Calculated properties

- a-InGaZnO<sub>4</sub> (cooling rate 270 K/ps), O atom (neighbours Zn at 1.96 Å (which has 2 O), Zn at 1.97 Å (4 O), In at 2.16 Å (6 O), In at 2.23 Å (5 O); 3.18 Å from the defect) at interstitial H (charge -1; as H on metal; nearest metals Zn at 1.6 Å, Ga at 2.4 Å, Ga at 2.6 Å, Zn at 3.3 Å and Zn at 3.4 Å): r2SCAN ΔSCF (remark: not checked against measurements; a learned potential made the glass; usually not the lowest form at this charge; includes a lasting rearrangement of the glass; without the cell's charged background, about 0.2 eV higher per unit of positive charge) oxygen 1s core-level binding energy minus its mean value in the film without defects 0.13 eV
- dried amorphous SiO2, with strained, exposed Si and 1.4 free OH per nm², O atom (bonded to C and Al, and to Si of the surface) of intact adsorbed AlMe2(OiPr), coverage 0.69 per nm²: r2SCAN ΔSCF on r2SCAN+rVV10 geometries (remark: not checked against measurements; one small patch, and a learned potential made the glass; the surface is metastable, as it has a lower form; at best metastable, as a reacted form is lower) O 1s core-electron binding energy shift (ΔCEBE) from O bonded to both C and Al in an isolated (CH3)2AlOCH(CH3)2 molecule 2.05 eV, initial-state part of the O 1s shift (relative to O bonded to C and Al in gaseous AlMe2(OiPr)) 2.83 eV, final-state (screening) part of the O 1s shift (relative to O bonded to C and Al in gaseous AlMe2(OiPr)) -0.78 eV